transition-state theory on rev-vdW-DF2//r2SCAN+rVV10 (no better than guessing on published processes) predicts that the initial uptake of MoCl5 after the inhibitor HCOOH (100 Pa; a layer with a one-molecule gap in each cell wherever it stays) on bare TiN(100) versus amorphous SiO2 with 4.1 OH per nm² (precursor at 10 Pa) (remark: this method missed its lab check on sticking probabilities; first steps on ideal surfaces, not a film's selectivity; one patch of a glass that a learned potential made; the limits are for a further step that takes 1 s or no time; the slab has a lower form; this approach missed its lab check on selectivity; uptake on SiO2 may be too low; uptake on TiN(100) may be too high) has a lower bound of log10 of the TiN(100)-to-SiO$_{2}$ uptake-rate ratio at 250 °C of 9.1 and an upper bound of the log10 uptake-rate ratio of TiN(100) to SiO$_{2}$ at 250 °C of 13.7.